With HSE06, we obtain for Mo substituting for an inner N atom in freestanding single-layer MoSi2N4 a most stable charge with Fermi level in mid gap of 0.00 e, a highest stable charge of 1 e and a lowest stable charge of -1 e. Calculations on the etch step (*Si)3Si(OH) + HBr(g) → (*Si)3SiBr + H2O(g) (HBr replacing OH) on (111) face of silicon with all top-layer atoms singly terminated by OH (1.15 nm² cell) with r2SCAN+rVV10 yield a zero-point correction to the reaction energy (from the separated reactants to the separated products) of 0.06 eV. With r2SCAN+rVV10//rev-vdW-DF2, we obtain for the reaction NH3* → NH2* + H* on Mo(110) precovered with 10.7 O per nm² (1.12 nm² cell) (remark: the same calculation in rev-vdW-DF2 missed its lab check on clean surfaces' barriers; the layer has a lower arrangement that the search missed; the barrier may be too high, as the path starts above the reactants' lowest state; any barrier to entering the layer is left out) an energy of the transition state relative to the gas-phase reactant of -0.25 eV. With RPBE, we obtain for the Σ31 (7-32)[11-2] symmetric tilt grain boundary in CsCl-type IrAl (remark: not checked against measurements) a work of separation of 2.83 J/m². With optB88-vdW//r2SCAN+rVV10, we obtain for the reaction O-H* + HfCl4 → O-HfCl3* + HCl at a full inhibitor layer of acetylacetone (enol) (bound by Hacac + OH* → C5H7O2* + H2O; 3.6 per nm²) on amorphous Al2O3 film surface with an areal OH density of 7.2/nm² (1.11 nm² cell) (remark: not checked against measurements; one patch of a glass that a learned potential made; the slab has a lower form) a transition-state energy (relative to the separated reactants) of 0.64 eV, an activation barrier (from the adsorbed state) of 2.33 eV, a shift of the transition-state energy by the inhibitor (inhibited less uninhibited surface, each at its best site) of 2.16 eV, a reaction energy (from the separated reactants to the adsorbed products) of 0.44 eV and a reaction energy (from the separated reactants to the separated products) of 0.31 eV. With ωB97M-V//ωB97X-D3(BJ), we obtain for the SiFCl + Br⁺ + 2e⁻ channel in the electron ionization of gas-phase SiFClBr (remark: not checked against measurements) a thermochemical threshold energy at 0 K of 13.54 eV. Calculations on GaN (P63mc) with Si on 6.25% of the Ga sites (2.7×10²¹ cm⁻³) (periodic array of neutral dopants, at the undoped r2SCAN lattice, no spin-orbit coupling) with TASK on r2SCAN geometries (remark: not checked against measurements) yield a shift on doping of the lowest level into which the valence band edge splits of -0.763 eV, a spectral weight of the lowest level into which the valence band edge splits of 7 %, a shift on doping of the second-lowest level into which the valence band edge splits of -0.079 eV and a spectral weight of the second-lowest level into which the valence band edge splits of 83 %. With r2SCAN+rVV10, we obtain for a free-standing (001) slab of tetragonal (P42/nmc) HfO2 with 6 cation layers (indexed on a 3.6 × 3.6 × 5.2 Å cell, with 2 × (O replaced by 2 F) on each face per 25 Å² cell) (remark: not checked against measurements; it may have no barrier to the lower form; only metastable; the k-mesh can miss a band edge) an ionisation energy (mean of both faces) of 8.26 eV, an electron affinity (mean of both faces) of 3.67 eV and a theoretical band gap (counting any surface states) of 4.6 eV. Calculations on the AbA BaB configuration of single-layer WSSe atop single-layer MoSe2 with the S face of the S-W-Se sandwich in contact (sites lettered from the bottom, anions in capitals, strained to a common lattice) with rev-vdW-DF2 with spin-orbit coupling (remark: not checked against measurements) yield a valence band maximum relative to the vacuum above (at K) of -4.739 eV, a share of the valence band maximum on layer 1 from the bottom of 100 %, a share of the valence band maximum on layer 2 from the bottom of 0.00 %, a conduction band minimum relative to the vacuum above (at K) of -3.722 eV, a share of the conduction band minimum on layer 1 from the bottom of 0.00 % and a share of the conduction band minimum on layer 2 from the bottom of 100 %. Calculations on Sc/Ta co-doped tetragonal ZrO2 (P42/nmc) with 12.5% Sc and 12.5% Ta on the cation sites (stress-free, one quasi-random Zr24Sc4Ta4O64 cell) with r2SCAN+rVV10 yield a mean Bader charge of Sc of 2.14 e, a mean Bader charge of Zr of 2.70 e, a mean Bader charge of Ta of 3.01 e and a mean Bader charge of O of -1.33 e. Calculations on the reaction RuCp2 → C10H9Ru* + H* (by C-H scission, with the H going to the surface's N; RuCp2 = bis(cyclopentadienyl)ruthenium) at a full inhibitor layer of ethanol (bound by EtOH → C2H5O* + ½ H2; 6.7 per nm²) on TiN (100), bare (1.78 nm² cell) with optB88-vdW//r2SCAN+rVV10 (remark: not checked against measurements; from a constrained structure, not a true saddle) yield a transition-state energy (relative to the separated reactants) of 3.88 eV, an activation barrier (from the adsorbed state) of 4.49 eV and a shift of the transition-state energy by the inhibitor (inhibited less uninhibited surface, each at its best site) of 3.57 eV. With PBE0-D3(BJ)/SMD//B3LYP-D4 with no outer waters, we obtain for the aqueous half-reaction [VO2F2]⁻ + H2O + H⁺ + e⁻ ⇌ [VOF2(OH)(H2O)]⁻ (remark: the same calculation in ωB97M-V/SMD missed its lab check; the method's mean absolute error on like measurements is 0.38 V) a standard reduction potential vs SHE of 0.43 V. Calculations on an In atom (bonded to 5 O; 2.74 Å from the defect) at interstitial H (charge -1; as a hydroxyl; nearest metals Ga at 2.4 Å, Zn at 2.7 Å, In at 2.7 Å, In at 2.9 Å and Ga at 2.9 Å) in amorphous InGaZnO4 of low density (4.75 g/cm³) with LAK on r2SCAN geometries (remark: such values missed their lab check, which had only other elements; a learned potential made the glass; it may ionize in a larger cell; metals trap two of the electrons, and in HSE06 such forms are almost never as stable as charge +1) yield a quadrupole coupling C_Q of ¹¹⁵In of 289 MHz. Calculations on an O atom (bonded to 3 In and 1 Zn; 3.94 Å from the defect) at interstitial H (charge +1; as a hydroxyl; nearest metals Zn at 2.4 Å, Zn at 2.4 Å, Zn at 2.6 Å, Zn at 2.7 Å and Zn at 2.7 Å) in amorphous In-Zn oxide (In:Zn = 1:5) with HSE06 on r2SCAN geometries (remark: such values missed their lab check; a learned potential made the glass) yield a quadrupole coupling C_Q of ¹⁷O of 3.44 MHz. Calculations on the etch step HF(g) → F (on 2 In) + H (on 1 O) (HF splitting its H-F bond, starting over In and O) on bare (111) surface of cubic bixbyite In2O3 (1.78 nm² cell) with r2SCAN+rVV10 (remark: not checked against measurements) yield a reaction energy (from the separated reactants to the product) of -2.16 eV. With ωB97X-D3(BJ), we obtain for gaseous B(CH2tBu)Cl2⁺ (doublet, cation of: dichloro(neopentyl)borane) a Hirshfeld charge on the B atom of 0.22 e, a Hirshfeld charge on the neopentyl ligand of 0.62 e, a Hirshfeld charge on each Cl atom of 0.08 e, a Hirshfeld spin population on the B atom of 0.13, a Hirshfeld spin population on the neopentyl ligand of 0.73 and a Hirshfeld spin population on each Cl atom of 0.07. Calculations on the gas-phase dissociative ionization e⁻ + InHBr → InBr⁺ + H + 2 e⁻ with PBE0-D3(BJ)//ωB97X-D3(BJ) (remark: not checked against measurements) yield a thermochemical threshold energy at 0 K of 9.95 eV. Calculations on the Hf(C) defect in 3C-SiC (charge +2, Hf relaxed off the site, like an interstitial beside a vacancy) with PBEsol (remark: from a small supercell, whose images affect the defect strongly) yield a distance from Hf to C (the 3 nearest C among the neighbors of Hf and of its starting site) of 2.15 Å, a stretching force constant between Hf and C (the 3 nearest C among the neighbors of Hf and of its starting site) of 10.8 eV/Å², a distance from Hf to Si (the 3 nearest Si among the neighbors of Hf and of its starting site) of 2.36 Å, a stretching force constant between Hf and Si (the 3 nearest Si among the neighbors of Hf and of its starting site) of 17.5 eV/Å², a distance from Hf to Si (the 4th nearest Si among the neighbors of Hf and of its starting site) of 3.00 Å and a stretching force constant between Hf and Si (the 4th nearest Si among the neighbors of Hf and of its starting site) of 1.5 eV/Å². With LAK + Boltzmann transport with a constant relaxation time, we obtain for LuNi2Si2 (No. 139) (r2SCAN structure) (remark: the same calculation in r2SCAN missed its lab check on Hall coefficients for a constant mean free path) an ordinary weak-field Hall coefficient at 295 K (negative if electron-like) (field along a) of 1.13 ×10⁻¹⁰ m³/C, an ordinary weak-field Hall coefficient at 295 K (negative if electron-like) (field along c) of -1.46 ×10⁻¹⁰ m³/C and an ordinary weak-field Hall coefficient at 295 K (negative if electron-like) (averaged over directions) of 0.267 ×10⁻¹⁰ m³/C. With HSEsol, we obtain for H(i)–Mg(Al) in wurtzite AlN (in its lowest form at each charge) (remark: not checked against measurements) a relaxation volume (charge +1, Fermi level at the valence band top) of 7.1 Å³, a relaxation volume (charge +1, Fermi level at the conduction band bottom) of 14.0 Å³, a slope of the formation energy with tensile biaxial strain in the (001) plane (charge +1, Fermi level at the valence band top) of -89 meV/%, a slope of the formation energy with tensile strain under uniaxial stress along [100] (charge +1, Fermi level at the valence band top, minimum over orientations) of -57 meV/% and a slope of the formation energy with tensile strain under uniaxial stress along [100] (charge +1, Fermi level at the valence band top, maximum over orientations) of -19 meV/%. Calculations on a Ga atom (neighbours O at 1.85, 1.87 and 1.88 Å; H at 1.61 Å; nearest metal Zn at 2.85 Å; 1.61 Å from the defect) at an O vacancy holding one H (charge -1; as H on metal; the missing O was bonded to 1 Ga and 2 Zn; nearest metals Zn at 1.6 Å, Zn at 1.9 Å, Ga at 2.0 Å, Zn at 2.9 Å and Ga at 3.3 Å) in amorphous mixed oxide of indium, gallium and zinc in the atomic proportions 1:1:2 with r2SCAN (remark: such values missed their lab check; a learned potential made the glass; it may ionize in a larger cell; metals trap two of the electrons, and in HSE06 such forms are almost never as stable as charge +1) yield a quadrupole coupling C_Q of ⁷¹Ga of -3.8 MHz and a field-gradient asymmetry η of 0.50. With ωB97X-D3(BJ), we obtain for the gas-phase protolysis MoF6 + H2O2 → Mo(OOH)F5 + HF a reaction entropy at 298 K and 1 bar of -9.5 J/(mol K) and a zero-point contribution to the reaction enthalpy of -4.0 kJ/mol. Calculations on the band of the O-H stretch of weakly hydrogen-bonded OH bonded to Si (the higher in wavenumber of 2 such; one mode per cell) at the reacting site before the step Hf-O-H* + ZrCl4 → Hf-O-ZrCl3* + HCl (earlier: HfCl4 binds at O-H and loses Cl as HCl, then H2O replaces the grafted group's Cl with OH, releasing HCl (three times)) on hydroxylated α-cristobalite SiO2(101) (single silanols, 4.9 OH/nm²) (1.6 nm² cell) with r2SCAN+rVV10 (remark: such values missed their lab check in r2SCAN+rVV10; rough for a hydrogen-bonded group) yield an anharmonic wavenumber (Morse estimate) of 3554 cm-1. With B2GP-PLYP-D3(BJ)//ωB97X-D3(BJ), we obtain for the gas-phase dissociative electron attachment e⁻ + Mo(iPrCp)2 → Mo(iPrCp)⁻ + iPrCp (remark: not checked against measurements) a thermochemical threshold energy at 0 K of 4.89 eV. Calculations on Mo(NH2)F2(ad) → Mo(NH)F2(ad) + H(ad) on β-Mo2N(001) (Mo/N-terminated) with rev-vdW-DF2 (remark: this method missed its lab check) yield an activation barrier from the adsorbed reactant of 1.13 eV. With HSE06 on r2SCAN geometries, we obtain for a Ga atom (bonded to 4 O; 3.47 Å from the defect) at interstitial H (charge -1; as H on metal; nearest metals Zn at 1.7 Å, In at 2.0 Å, Ga at 2.5 Å, Zn at 3.0 Å and In at 3.1 Å) in amorphous mixed oxide of indium, gallium and zinc in the atomic proportions 4:2:3 (remark: such values missed their lab check; a learned potential made the glass; usually not the lowest form at this charge; includes a lasting rearrangement of the glass) a quadrupole coupling C_Q of ⁷¹Ga of 16.5 MHz. Calculations on Co/Si-terminated CoSi(100) with adsorbed CH3N with RPBE//rev-vdW-DF2 (remark: the same calculation in rev-vdW-DF2 missed its lab check) yield a formation energy (against CH4(g), NH3(g) and H2(g)) of 1.38 eV. Calculations on an O atom (bonded to C, and to Ru of the surface; one of 3 alike) of intact adsorbed tricarbonyl(1,3-cyclohexadiene)ruthenium on adsorbate-free Ru (0001) facet (coverage 0.99 per nm²) with r2SCAN on r2SCAN+rVV10 geometries (remark: at best metastable, as a reacted form is lower) yield a Bader charge of O (ground state) of -1.13 e, a Bader charge of O (with the core hole, counting its charge) of -0.75 e, an adsorbate's gain of Bader electrons with the core hole (which overstates the charge transfer) of 0.84 and a range of the initial-state O 1s shifts over the like atoms (highest less lowest) of 0.13 eV. Calculations on ZrO2 in the tetragonal P42/nmc structure with Mg replacing 3.12% of the cations, charge-balanced by vacancies on 1.56% of the O sites (clamped to the polar phase's (001) plane at 0% biaxial strain, in its own lowest orientation, one quasi-random Zr31MgO63 cell) with r2SCAN+rVV10 yield a mean Born effective charge of Mg of 2.31 e, a mean Born effective charge of Zr of 5.39 e and a mean Born effective charge of O of -2.69 e. With r2SCAN+rVV10 on rev-vdW-DF2 geometries, we obtain for one Pb atom on defect-free freestanding single-layer 1H-TaS2 (remark: not checked against measurements; noisy, as this method makes the sheet falsely magnetic) a barrier to pass through the sheet from where it lands of 6.68 eV. With HSE06, we obtain for the Ru(Al) defect in CuAu-ordered GaAlAs2 (an ordered alloy) a distance from the Ru atom to its nearest neighbour, As (charge +1) of 2.36 Å, a displacement of the Ru atom from the lattice site (charge +1) of 0.04 Å, a distance from the Ru atom to its nearest neighbour, As (charge 0) of 2.38 Å, a displacement of the Ru atom from the lattice site (charge 0) of 0.08 Å, a distance from the Ru atom to its nearest neighbour, As (charge -1) of 2.39 Å and a displacement of the Ru atom from the lattice site (charge -1) of 0.03 Å. Calculations on solid Ru(tmeda)(acac)2 (molecular crystal, space group P-1, 2 formula units per primitive cell) with rev-vdW-DF2 yield a density of 1.520 g/cm³.